Simulation summary

triclinic MnSnSe4 in P-1 / HSE06 hybrid DFT / magnetic moment per atom 0.50 μB per atom
monoclinic YPd in P21/m / HSE06 hybrid DFT / D(E) averaged from about 0.4 eV below to about 0.4 eV above EF 0.527 states/eV per atom
monoclinic Nb4Te3SeS4 in Pm / PET-MAD-S 1.6 (machine-learned potential) (remark: doubtful: it includes the strain energy of another functional's geometry) / excess enthalpy over a mechanical mixture of R3m NbSeS and R3m NbTeS -2.501 meV atom⁻¹
tetragonal Zn2SnSiAs4 in I-4, point defect In_Zn (site 1 of 2), on 1 of 8 sublattice sites / PET-OMat-S (machine-learned potential) / energy of substitution 0.46 eV
L12 AuCu3 in Pm-3m, Ga substituting for Cu, 1 in 24 / MS-B86bl (remark: doubtful: it includes the strain energy of another functional's geometry) / energy of substitution -0.34 eV
monoclinic Hf4NbMoC4N2 in C2 / optB88-vdW / calculated bandgap 0.00 eV
(010)-oriented orthorhombic TiCu2 surface in Cmcm, 9.0 Å thin film / SevenNet-l3i5 (machine-learned potential) / surface energy 1.44 J m-2
(001)-oriented monoclinic CsAu2F7 surface in C2/c, 9.4 Å thin film / r2SCAN+D3(BJ)-ATM / electron affinity (EA) 5.70 eV
cubic ZrRh2Cu in Fm-3m, point defect V_Cu×, 32-atom simulation cell, with respect to the elemental phases / GGA-PBEsol / defect formation enthalpy ΔHf 1.59 eV
SrNiGe3 in I4mm, Fe substituting for Ni, 1 in 5 / r2SCAN+rVV10 / D(E) averaged from about 0.4 eV below to about 0.4 eV above EF 0.356 states/eV per atom
orthorhombic MgLaNO in Pca21 / AM05 / calculated minimum direct band gap 1.564 eV
tetragonal YMn2Ga4 in I4/mmm / HSEsol / calculated bandgap 0.00 eV